First-principles data

* Cu3K3Sb2 [R-3m, rhombohedral]: PET-OMAD-S (machine-learned potential) elastic stiffness coefficient c44 13.11 GPa, polycrystalline Poisson's ratio ν (Hill average) 0.295, longitudinal wave velocity of the polycrystalline aggregate 2.884 km/s, polycrystalline shear wave velocity 1.555 km/s, Debye temperature from elastic wave velocities 172.2 K
* Cr4SeS7 [Cm, monoclinic]: rVV10 E_f -0.71 eV atom⁻¹
* Co2SbAsS2 [P2_1, monoclinic], +1% uniaxial strain along [001]: PET-OMat-S+D3(BJ) (machine-learned potential) (remark: without LO-TO splitting) highest optical phonon frequency at Γ 386 1/cm
* Sn4GeSi3 [R3m]: DFT-PBEsol elastic stiffness coefficient c44 24.45 GPa, polycrystalline Poisson's ratio ν (Hill average) 0.319, empirically predicted hardness HV 3.220 GPa, longitudinal wave velocity of the polycrystalline aggregate 4.076 km/s, polycrystalline shear wave velocity 2.101 km/s, Debye temperature from elastic wave velocities 233.1 K